Calculated properties

With r2SCAN+rVV10, we obtain for a freestanding (111)-oriented nonpolar Pbcn ZrO2 thin film with a thickness of 2 cation layers (indexed on a 5.0 × 5.6 × 5.2 Å cell, bare) (remark: the same calculation in HSE06 missed its lab check; the Pbcn crystal isn't quite a minimum; it may have no barrier to the lower form; only metastable; the k-mesh can miss a band edge) a mean bulk-based ionization potential (IP) of the top and bottom surfaces of 7.22 eV. Calculations on an O vacancy in α-quartz silica (P3_221) (net spin 1 μB at charge +1 and 0 μB at charge 0, in a metastable form at charge 0) with r²SCAN (remark: one charge is never the lowest (negative U); such values missed their lab check) yield an emission FWHM at 0 K for electron capture in charge state +1 of 0.66 eV and a PL band width W(0 K) for hole capture by the 0 state of 0.71 eV. With PBEsol, we obtain for Al_Mo at the 1/2⟨111⟩ edge dislocation in Mo (molybdenum) (Im-3m) (Burgers vector 1/2⟨111⟩, line along ⟨112⟩, glide plane (110), one defect per 7.7 Å of line) (remark: the same calculation in r2SCAN missed its lab check in other metals) a segregation energy to the dislocation, sign chosen so that positive means attraction of 0.45 eV. Calculations on CH3OH* dissociation into CH3* and OH* on Ru(10-11) with rev-vdW-DF2 (remark: not checked against measurements) yield a reaction energy with each species adsorbed separately of -1.35 eV. Calculations on the complex formed by N substituting for O and a H interstitial defect in InGaZnO4 (IGZO) (P2/m) (Ga and Zn ordered in rows, charge 0, on the O site with 2 Ga at 1.90 Å and 2 Zn at 1.99 to 2.34 Å, atom: Zn with 4 O at 1.95 to 2.29 Å and 1 N at 2.01 Å, 2.0 Å from the defect) with PBEsol ΔSCF on r2SCAN geometries (remark: such values missed their lab check, which had only other elements) yield a Zn 2p binding energy shift with respect to the pristine bulk of -0.08 eV. Calculations on Mo substituting for Al in B3 aluminum arsenide (charge +1, 2 unpaired electrons) with PBEsol yield a direction-independent on-site spring constant k of molybdenum of 14.6 eV/Å². With rev-vdW-DF2, we obtain for substitutional Cu on the Hf site in freestanding 1T-HfS2 monolayer (remark: a further charge may be stable) a thermodynamically stable charge state with the Fermi level at mid-gap of -1 e. With rev-vdW-DF2, we obtain for atomic chlorine adsorbed on the silicon-terminated (111) surface of C54-phase TiSi2 precovered with 18.4 silicon atoms per square nanometer (1.36 nm² cell) (remark: the surface itself rearranges; the layer rearranges into a lower form than its reference; an adsorbed state may be short-lived; the layer is metastable) a shortest adsorbate-to-substrate Cl–Si bond distance of 2.09 Å.